DFT results

When the (11$\bar{2}$0) surface of Zn$_{3}$Mg$_{2}$Se$_{2}$Te$_{3}$ (space group R3m) (film 6.4 angstroms in thickness) is calculated with LDA (remark: doubtful: it includes the strain energy of another functional's geometry), the E$_{surf}$ is 0.5 J/m².

When neutral C in an interstitial position in AuLaAs (space group P3m1) (27-site supercell, all Δμ = 0 relative to the elemental phases) is calculated with HSE06 (remark: doubtful: it includes the strain energy of another functional's geometry), the E$_{f}$ is 2.4 eV.

When the (010) surface of Al$_{3}$Ga$_{2}$P$_{4}$As (space group Imm2) (film 3.9 angstroms in thickness) is calculated with PBEsol, the ionization energy is 5.7 eV.

When a freestanding sheet of In$_{2}$Bi$_{2}$Sb$_{2}$Te$_{9}$ (space group C2/m) (1 ML) is calculated with SOGGA (remark: doubtful: it includes the strain energy of another functional's geometry), the E$_{form}$ is -0.1 eV/atom.

We ran rMS-RPBEl on Sn$_{4}$CuAu$_{2}$Co (space group P3m1) and found that its average DOS within approximately ±0.4 eV of the Fermi level is 0.467 states/eV per atom.

When the (110) surface of Pb2SnS3 (space group Pmmn) (11.7 Å film) is calculated with r²SCAN, the ionization energy is 4.7 eV.

When HfZn$_{2}$O$_{4}$ (space group C2/m) is calculated with WC, the E$_{form}$ is -2.4 eV/atom.

We ran MACE-MPA-0 (machine-learned potential) on a neutral Hg vacancy (site 3 of 3) in Cd3Hg3S4Te2 (space group P3m1) (48-atom cell, from the pure elements) and found that its E$_{f}$ is 0.6 eV.